Computed values

* D022 VPt3 in I4/mmm, As substituting for Pt (site 2 of 2), 1 in 24: hybrid DFT (HSE06) (remark: doubtful) total magnetization of the cell 13.33 μ_B
* Zr₅RhZn₄ in #123, (110) facet, film 7.0 angstroms in thickness: hybrid DFT (HSE06) theoretical band gap 0.00 eV
* Sr₃PbTe₄ in #123: DFT (r2SCAN) V/N 37.1 Å^3/atom
* Ti₂NSb in #194, (11-20) facet, film 8.0 angstroms in thickness: DFT (r2SCAN) surface energy γ 1.37 J m⁻²